Simulation summary

[DFT-r2SCAN] Ta5NbC4 (C2/m), dilute Lu solute: heat of solution of Lu = -0.23 eV, heat of solution of Lu at saturation = 0.51 eV, change of volume by one atom of Lu = 5.1 Å³